AcAlO3 [Pm-3m] was studied in r2SCAN, where its static k value equals 23.1.